DFT results

## ilmenite-type MnGeO3
PBEsol results
lattice parameter a: 5.008 Å
lattice constant c: 14.31 Å
density: 5.626 g/cm³
mean distance to the closest neighbouring atom: 1.919 Å
measured: a = 5.015 Å (ilmenite, high-pressure phase); MnGeO3 (orthopyroxene (enstatite type), Pbca): density = 4.777 g/cm³ (X-ray lattice constants)

## ErMo2Fe10 in No. 71
PBE results
lattice parameter a: 4.715 Å
length of lattice vector b: 8.490 Å
lattice constant c: 8.548 Å

## La3Co8B2Si4 in Fmmm
PBE results
lattice parameter a: 5.280 Å
length of lattice vector b: 9.358 Å
lattice constant c: 19.43 Å

## w-BN
PBE results
lattice parameter a: 2.553 Å
lattice constant c: 4.222 Å
density: 3.458 g/cm³
mean distance to the closest neighbouring atom: 1.566 Å
distance from nitrogen to the closest atom in its first coordination shell: 1.566 Å
maximum distance from N to its first-shell neighbors: 1.582 Å
measured: a = 2.55, c = 4.215 Å (wurtzite (B4), X-ray powder diffraction), density = 3.47 g/cm³ (wurtzite, calculated from X-ray data)